{"compound": "gas-phase dissociative ionization e⁻ + VMe → V⁺ + CH3 + 2 e⁻", "method": "PBE0-D3(BJ)//ωB97X-D3(BJ)", "remark": "not checked against measurements", "thermochemical threshold energy at 0 K [eV]": 9.00}
{"compound": "low quartz (silica)", "system": "Ga_{Si}–N_{O} pair, charge +1, spin 1/2, about C1 symmetry, nucleus: O with 1 N at 1.33 Å and 1 Si at 1.73 Å, 1.33 Å from the atom with the most spin", "method": "r2SCAN on HSE06 geometries", "quadrupole coupling eQVzz/h of ¹⁷O [MHz]": -13.2, "net spin on the atom (in its Voronoi cell) [electrons]": 0.267}
{"compound": "amorphous InGaZnO_x (In/Ga/Zn molar ratio 5/1/6)", "system": "O atom (neighbours In at 2.09 Å (which has 5 O), In at 2.15 Å (6 O), In at 2.36 Å (5 O), In at 2.41 Å (5 O); 3.05 Å from the defect) at an O vacancy (charge +1; the missing O was bonded to 2 In and 2 Zn; nearest metals In at 2.0 Å, Zn at 2.0 Å, In at 2.5 Å, Zn at 2.7 Å and Zn at 3.1 Å)", "method": "HSE06 on r2SCAN geometries", "remark": "a learned potential made the glass; it may ionize in a larger cell; this form is never the stable one in HSE06", "net s spin on the atom (in its PAW sphere) [electrons]": 0.012, "net p spin on the atom (in its PAW sphere) [electrons]": 0.031}
{"compound": "low-density a-InGaZnO4 model with ρ = 5.53 g·cm⁻³", "system": "O atom (bonded to 3 In; 3.27 Å from the defect) at interstitial H (charge -1; as H on metal; nearest metals Zn at 1.6 Å, Ga at 2.0 Å, Zn at 3.0 Å, Zn at 3.1 Å and In at 3.2 Å)", "method": "HSE06 on r2SCAN geometries", "remark": "such values missed their lab check; a learned potential made the glass; usually not the lowest form at this charge", "quadrupole coupling C_Q of ¹⁷O [MHz]": 4.06}
{"compound": "zinc selenide (ZnSe)", "space_group": "#216", "system": "CTB on (111), rotational twin, out-of-plane strain of −3%, with the work done against the resulting stress, held constant, included", "method": "r2SCAN meta-GGA", "remark": "not checked against measurements", "fault energy [mJ/m²]": 14.3}
{"compound": "Σ73 (11 5 0)[001] symmetric tilt grain boundary in bcc W", "method": "r2SCAN meta-GGA", "remark": "this method missed its lab check", "grain boundary energy [J/m²]": 3.051, "excess volume per area [Å]": 0.35}
{"compound": "EtOH adsorbed on fluorinated rutile SnO2(110), with 4.7 terminal F and 4.7 bridging F per nm²", "system": "adsorbed without dissociation, 0.78/nm²", "method": "HSE06-D3//r2SCAN+rVV10", "remark": "not checked against measurements; depends on the slab's thickness", "adsorption energy (negative if bound) [eV]": -0.82}
{"compound": "elementary step CH3CHC(C)O* + * → CH2CHC(C)O* + H* on Ru(10-15)", "method": "harmonic transition-state theory on RPBE//rev-vdW-DF2", "log10 of the forward rate constant in s⁻¹ (200 °C)": 7.1, "log10 of the forward rate constant in s⁻¹ (300 °C)": 8.1, "log10 of the forward rate constant in s⁻¹ (400 °C)": 8.8, "log10 of the backward rate constant in s⁻¹ (300 °C, per site at unit coverages)": 6.6}
{"compound": "amorphous TiO2 film surface with an areal OH density of 4.1/nm²", "system": "H2O adsorbed on a full inhibitor layer of butylphosphonic acid (bound by BuPO3H2 + OH* → PC4H10O3* + H2O; 3.4 per nm²), A = 1.46 nm², P = 10 Pa", "method": "transition-state theory on HSE06-D3(BJ)//r2SCAN+rVV10", "remark": "r2SCAN+rVV10 missed its lab check on layers' densities and losses; one patch of a glass that a learned potential made", "log10 of the equilibrium fractional coverage by the intact molecule, ignoring reactions (250 °C)": -6.4}
{"compound": "bare Cu(111)", "system": "surface Cu atom (bonded to 9 Cu, and to O of the adsorbate; 0.1 Å above the adsorbate-free surface's top heavy atom) beside intact adsorbed benzaldehyde, coverage 1.14 per nm²", "method": "RPBE ΔSCF on r2SCAN+rVV10 geometries", "remark": "its lab check passed, but had no case like this", "core-level Cu 2p3/2 binding energy (from the Fermi level, calibrated to one measured line) [eV]": 932.52, "core-level Cu 2p3/2 binding-energy shift (relative to the substrate's own line) [eV]": -0.29}
{"compound": "w-aluminum nitride", "system": "point defect Cr_{Al}, charge-state-specific ground-state geometry", "method": "HSE06 hybrid DFT", "remark": "not checked against measurements", "transition level above valence band (+1/0) [eV]": 2.49, "pressure coefficient of the transition level's height above the valence band (+1/0) [meV/GPa]": 13, "pressure coefficient of the transition level's depth below the conduction band (+1/0) [meV/GPa]": 30}
{"compound": "amorphous Al2O3 film surface with an areal OH density of 7.2/nm²", "system": "WCl5 adsorbed, A = 1.11 nm² per cell", "method": "ωB97M-V//r2SCAN+rVV10", "remark": "not checked against measurements; includes a surface proton's move; one patch of a glass that a learned potential made; the adsorbed molecule has a nearly broken bond; the slab has a lower form", "molecular adsorption energy (negative if bound) [eV]": -2.35}
{"compound": "amorphous InGaZnO_x (In/Ga/Zn molar ratio 2/1/2)", "system": "free of defects", "method": "r2SCAN ΔSCF", "remark": "such values missed their lab check; a learned potential made the glass", "change in the mean binding-energy difference O 1s less Ga 2p (relative to crystalline β-Ga2O3, mean over 4 quenched samples) [eV]": -0.34, "change in the mean binding-energy difference O 1s less Ga 2p (relative to crystalline β-Ga2O3, lowest of 4 quenched samples) [eV]": -0.43, "change in the mean binding-energy difference O 1s less Ga 2p (relative to crystalline β-Ga2O3, highest of 4 quenched samples) [eV]": -0.27, "scatter (1σ) of the change in the mean binding-energy difference O 1s less Ga 2p (over 4 quenched samples) [eV]": 0.07, "change in the mean binding-energy difference O 1s less In 3d (relative to crystalline In2O3, mean over 4 quenched samples) [eV]": 0.06, "change in the mean binding-energy difference O 1s less In 3d (relative to crystalline In2O3, lowest of 4 quenched samples) [eV]": 0.01}
{"compound": "product complex of the gas-phase protolysis Mo(CH2CHCH2)Cp(CO)2 + HI → Mo(CH2CHCH2)I(CO)2 + CpH", "system": "in the singlet electronic state", "method": "ωB97M-V//ωB97X-D3(BJ)", "remark": "not checked against measurements", "enthalpy at 298 K relative to the separated reactants [kJ/mol]": 14.2}
{"compound": "β-Si3N4", "space_group": "P63/m", "system": "B on Si's site next to a vacancy of N, charge -1, spin 1/2, on the N site with 3 Si at a mean 1.73 Å, about Cs symmetry, nucleus: N with 3 Si at 1.73 to 1.74 Å, 4.3 Å from the atom with the most spin, mean of 2 alike", "method": "HSE06 hybrid DFT", "remark": "this charge is never the stable one", "isotropic ¹⁴N hyperfine coupling a [MHz]": 4.11, "axial ¹⁴N hyperfine coupling b (A∥ = a + 2b) [MHz]": 0.18, "quadrupole coupling eQVzz/h of ¹⁴N [MHz]": -2.34, "field-gradient asymmetry η": 0.14, "net spin on the atom (in its Voronoi cell) [electrons]": 0.006, "net s spin on the atom (in its PAW sphere) [electrons]": 0.001}
{"compound": "vacuum-separated ZrO2 (011) slab containing 8 cation planes and constructed from the non-centrosymmetric orthorhombic structure (space group Pca2_1)", "system": "top and bottom surfaces each with 1 adsorbed HCl per 38 Å² cell, polar direction c", "method": "r2SCAN+rVV10", "remark": "not checked against measurements; includes the effect of the field from its faces' net charge; it may have no barrier to the lower form; only metastable", "excess stress per face along the cell's 5.27 Å edge (positive if tensile) [N/m]": -0.92, "excess stress per face perpendicular to the cell's 5.27 Å edge (positive if tensile) [N/m]": 0.28, "magnitude of the shear excess stress per face along the cell's 5.27 Å edge [N/m]": 0.08}
{"compound": "diamond cubic silicon", "space_group": "#227", "system": "point defect Mo_{i}, charge +1, spin 1/2, about C3v symmetry, nucleus: Si with 4 Si at 2.34 to 2.46 Å and 1 Mo at 2.44 Å, 2.44 Å from the atom with the most spin, mean of 3 alike", "method": "r2SCAN on HSE06 geometries", "remark": "sensitive to the k-mesh; the isotropic part lacks core polarization", "isotropic ²⁹Si hyperfine coupling a [MHz]": 4.59, "axial ²⁹Si hyperfine coupling b (A∥ = a + 2b) [MHz]": -1.46}
{"compound": "β-Ga2O3", "space_group": "C2/m", "system": "W on Ga's site, on the 4i site with 6 O neighbours at a mean 2.00 Å", "method": "HSE06 hybrid DFT", "highest stable charge [e]": 3, "lowest stable charge [e]": 0.00}
{"compound": "AlCl3 on an isolated h-BN monolayer (no support)", "system": "adsorbed without dissociation, 0.74/nm²", "method": "RPA@PBEsol//r2SCAN+rVV10", "remark": "not checked against measurements; counts from the monomer, though the vapour can be largely dimers", "adsorption energy (negative if bound) [eV]": -0.64}
{"compound": "gaseous Se(iPr)Cl", "system": "name: chloro(isopropyl)selenium", "method": "ωB97M-V//ωB97X-D3(BJ)", "Se 4p share of the orbital emptied by vertical ionization [%]": 81, "Cl 3p share of the orbital emptied by vertical ionization [%]": 15, "root-mean-square radius of the orbital emptied by vertical ionization [Å]": 1.7}
{"compound": "polar o-ZrO2 co-doped on the cation sublattice with Sc (3.12%) and Nb (3.12%)", "system": "cell relaxed to zero stress, single Zr30ScNbO64 SQS, all units switched together through Pbcm, oxygen penetrating the cation planes", "method": "DFT-LDA", "remark": "not checked against measurements", "switching barrier [meV per formula unit]": 129.4, "energy of the reversed state relative to the start, with the dopants left in place [meV per formula unit]": -0.1, "spontaneous polarization (half the charge switched along c) [μC/cm²]": 66.3}
{"compound": "a free-standing (101) film of 8 cation layers cut from polar orthorhombic (Pca21) HfO2", "system": "polar axis c, with 1 × (O replaced by 2 F) on each face per 36 Å² cell", "method": "PBEsol on r2SCAN+rVV10 geometries", "remark": "not checked against measurements; it may have no barrier to the lower form; only metastable", "vacuum level at the polarization's positive face minus that at its negative face [eV]": -2.14}
{"compound": "gas-phase reaction SiCl3N(C(CH3)(NCH(CH3)2))(CH(CH3)2) → SiCl3N(C(CH3)(NCHCH3))(CH(CH3)2) + CH3", "method": "ωB97M-V//PBE0-D3(BJ)", "remark": "not checked against measurements", "reaction enthalpy at 298 K [kJ/mol]": 323.8}
{"compound": "vapor-phase elimination of atomic F from TaF2 to give TaF", "method": "B2GP-PLYP-D3(BJ)//ωB97X-D3(BJ)", "remark": "not checked against measurements; a ground state's spin is unsure; spin-contaminated", "bond dissociation energy at 0 K [eV]": 6.61}
{"compound": "gaseous (SiMeCl2)2", "system": "name: 1,1,2,2-tetrachloro-1,2-dimethyldisilane", "method": "binary-encounter-Bethe (BEB) theory on Hartree-Fock orbitals with an ωB97M-V threshold", "peak total electron-impact ionization cross section [Å²]": 22.8}
{"compound": "body-centered cubic molybdenum", "system": "point defect He_{i}, ground-state configuration along the migration path", "method": "RPBE", "remark": "the same calculation in PBEsol missed its lab check", "lowest principal value of the elastic dipole (positive if it expands the crystal) [eV]": 10.4, "middle principal value of the elastic dipole (positive if it expands the crystal) [eV]": 10.5, "highest principal value of the elastic dipole (positive if it expands the crystal) [eV]": 10.5}
{"compound": "tantalum phosphide (TaP)", "space_group": "#109", "system": "freestanding 1.16-nm-thick (100)-oriented thin film, thickness 7 ML, temperature 300 K, current direction [010]", "method": "RPBE on rescaled r2SCAN geometries", "remark": "not checked against measurements", "ballistic conductance per width (Fermi level shifted by -0.2 eV) [G₀/nm]": 4.40, "ballistic conductance per width (Fermi level shifted by -0.1 eV) [G₀/nm]": 4.41, "ballistic conductance per width (Fermi level shifted by +0.1 eV) [G₀/nm]": 3.31, "ballistic conductance per width (Fermi level shifted by +0.2 eV) [G₀/nm]": 3.38}
{"compound": "W(C6H6)2(g) + Si2H6(g) → WSi2(s) + 6 C2H2(g) + 3 H2(g)", "method": "ωB97M(2) with measured sublimation enthalpies and rev-vdW-DF2's formation energy of the solid", "remark": "the same calculation in ωB97M-V missed its lab check", "reaction enthalpy at 298 K [eV]": 9.63}
{"compound": "formation of MoOCl2 and CO2 from MoO2Cl2 and CO by gas-phase O-atom transfer", "method": "transition-state theory with Eckart tunneling on PBE0-D3(BJ)//ωB97X-D3(BJ)", "remark": "the same calculation in ωB97M-V missed its lab check on rates; needs a change of spin, so may be far slower", "log10 of the rate constant in cm³ molecule⁻¹ s⁻¹ (100 °C, singlet path, high-pressure limit)": -27.9, "log10 of the rate constant in cm³ molecule⁻¹ s⁻¹ (200 °C, singlet path, high-pressure limit)": -24.9, "log10 of the rate constant in cm³ molecule⁻¹ s⁻¹ (300 °C, singlet path, high-pressure limit)": -22.8, "log10 of the rate constant in cm³ molecule⁻¹ s⁻¹ (400 °C, singlet path, high-pressure limit)": -21.4}
{"compound": "thermal ALD of Ir on Ir(111) from Ir(CH2CHCHCH2)Cp, then O3, then H2", "system": "doses: 10 Pa for 2 s then 100 Pa for 10 s then 100 Pa for 10 s, with 5 s purges", "method": "a mean-field microkinetic model on rev-vdW-DF2 (worse than guessing on published processes)", "remark": "this model missed its lab check; the model has no sink for the precursor's carbon, so any that stays limits growth; no growth of Ir; that may be false, as this functional puts deposition too far uphill", "net Ir growth per cycle (400 °C) [atoms/nm²]": 0.086}
{"compound": "SiC", "space_group": "P63mc", "system": "double Shockley stacking fault (6,2) on (0001), 4H polytype, Zhdanov numbers counted towards the Si face, with 10×10²⁰ free holes per cm³", "method": "HSE06 on r2SCAN geometries", "remark": "not checked against measurements", "fault energy [mJ/m²]": 16.8}
{"compound": "step in which adsorbed AlCl3 and adsorbed CuI react to give adsorbed AlCl3I and adsorbed Cu on Al-terminated θ-CuAl2(001)", "method": "harmonic transition-state theory on optB88-vdW//rev-vdW-DF2", "remark": "the same calculation in rev-vdW-DF2 missed its lab check on barriers; the surface itself rearranges", "log10 of the backward rate constant in s⁻¹ (300 °C, per site at unit coverages)": 9.0}